Simulation summary

| compound | space group | case | theory | remark | result |
|---|---|---|---|---|---|
| 4H-SiC | P6₃mc, hexagonal | Al(Si)-B(Si) pair, 4H polytype, charge 0, on the Si site with 4 C at 1.88 to 1.89 Å and the Si site with 4 C at 1.89 to 1.90 Å, atom: B with 3 C at 1.60 to 1.66 Å, part of the defect | r2SCAN ΔSCF | such values missed their lab check, which had only other elements; less sure, as charge may have moved towards the hole | core-level B 1s binding-energy shift (relative to B on Si's site at charge -1) 0.61 eV; final-state (screening) part of the B 1s shift (relative to B on Si's site at charge -1) -0.02 eV |
| hydroxylated MgO(111), with 13.1 bridging OH per nm² | - | B atom (bonded to 3 Cl, and to O of the surface) of intact adsorbed BCl3, coverage 1.09 per nm² | r2SCAN ΔSCF on r2SCAN+rVV10 geometries | not checked against measurements; a bond of the surface opens | core-level B 1s binding-energy shift (relative to B bonded to 3 Cl in gaseous BCl3) -4.60 eV; initial-state part of the B 1s shift (relative to B bonded to 3 Cl in gaseous BCl3) -3.56 eV; final-state (screening) part of the B 1s shift (relative to B bonded to 3 Cl in gaseous BCl3) -1.04 eV |
| (111) surface of TiN with a full NH overlayer where the next nitrogen layer would lie | - | B atom (bonded to 3 F, and to N of the surface) of intact adsorbed BF3, surface coverage 1.08 nm⁻² | RPBE ΔSCF on r2SCAN+rVV10 geometries | not checked against measurements; an idealized termination | core-level B 1s binding-energy shift (relative to B bonded to 3 F in gaseous BF3, after adding the adsorbate-free surface's work function) -7.08 eV |